Computed values

PET-MAD-S 1.6 (machine-learned potential) gives Rb2AgSbCl6 (space group Fm-3m) (+1.2% biaxial strain in the (111) plane) an atomic volume of 30 A^3/atom.
DFT (PBEsol) predicts that GeSi2O6 (space group C222, no. 21) has a calculated electronic band gap of 4.3 eV.
DFT (PBE) gives wurtzite CdS (-2.4% biaxial strain parallel to (0001)) a cell parameter a of 4.100 Å, a cell parameter along the c axis of 6.980 Å, a mass density of 4.723 g/cm³, a mean NN distance of 2.544 Å, a smallest first-neighbour distance of cadmium of 2.544 Å and a longest Cd bond length in the first coordination shell of 2.558 Å. As measured, unstrained CdS (greenockite, hexagonal, P63mc) has a density of 4.82 g/cm³. As measured, unstrained CdS (hexagonal, P63mc) has a = 4.136, c = 6.713 Å.
r2SCAN meta-GGA gives PbSrTi2O6 (space group P4/mmm, no. 123) a formation enthalpy of -3.0 eV atom⁻¹.
DFT (PBEsol) predicts that SrSnO3 (space group Pm-3m) (on the lattice of SrRuO3) has a polycrystalline shear modulus in the Voigt-Reuss-Hill approximation of 124.3 GPa, an E_VRH of 321.5 GPa, a second-order elastic constant C11 of 496.5 GPa, a second-order elastic constant C12 of 140.9 GPa and a second-order elastic constant C44 of 97.44 GPa.
MACE-MPA-0 (machine-learned potential) gives YSc2AlN4 (space group P4mm, no. 99) a lowest optical phonon frequency at Γ (imaginary shown as negative) of -269.2 cm^-1.
PET-MAD-S 1.6 (machine-learned potential) gives Cu7Al2Ga2 (space group P-6m2, no. 187) (+3% strain along the [1-100] axis, no transverse cell relaxation) an energy difference ΔE with respect to the unstrained lattice of 7.525 meV per atom and a uniaxial stress σ (positive in tension) of 5.920 GPa.
MACE-MPA-0 (machine-learned potential) gives CrGeSeTe (space group R3m) a bulk modulus B0 of 47 GPa.